* CuGaC4P4 (P-43m): GGA-PBEsol atomic volume 29.1 Å^3/atom
* W2GaC (P63/mmc): PET-OMat-S (machine-learned potential) atomic volume 13.6 Å^3/atom
* rock-salt InSe (Fm-3m), +1% uniaxial strain parallel to [001]: GGA-PBEsol atomic volume 24.5 Å^3/atom
* Pr2Ti2O5S2 (I4/mmm): GGA-PBEsol atomic volume 15.1 Å^3/atom